DFT results

| Compound | Case | Method | Shortest Ir-Ir bond distance [Å] | Largest bond length d(Ir–Ir) [Å] | Surface–adsorbate Ir–C bond length [Å] |
|---|---|---|---|---|---|
| bare Ir(111) | surface Ir atom (bonded to 9 Ir, and to C of the adsorbate; 0.1 Å above the adsorbate-free surface's top heavy atom; one of 2 alike) beside intact adsorbed benzene, coverage 0.98 per nm² | r2SCAN+rVV10 | 2.71 | 2.76 | 2.19 |